Rb4FeSbCl12 (P4/mmm) by r²SCAN+U+rVV10 => field gradient Vzz (Rb) -1.64 ×10²¹ V/m², field gradient's asymmetry (Rb) 0.27, quadrupole coupling size (Rb) 5.30 MHz, highest NQR line (Rb) 2.68 MHz, field gradient Vzz (Fe) 0.59 ×10²¹ V/m², field gradient's asymmetry (Fe) 0.00
monoclinic K3YIn2O6 (C2/m) by r²SCAN => field gradient Vzz (Y) 8.92 ×10²¹ V/m², field gradient's asymmetry (Y) 0.02, field gradient Vzz (In) 5.11 ×10²¹ V/m², field gradient's asymmetry (In) 0.02, quadrupole coupling size (In) 95.4 MHz, highest NQR line (In) 15.9 MHz
Ba2Zn5In3 (P-4m2) by r²SCAN => field gradient Vzz (Ba) 1.68 ×10²¹ V/m², field gradient's asymmetry (Ba) 0.92, quadrupole coupling size (Ba) 9.61 MHz, highest NQR line (Ba) 5.44 MHz
hexagonal Zr3NiAl3Ge2 (P-62m) by r²SCAN => field gradient Vzz (Ge) -5.63 ×10²¹ V/m², field gradient's asymmetry (Ge) 0.00, quadrupole coupling size (Ge) 26.7 MHz, highest NQR line (Ge) 4.45 MHz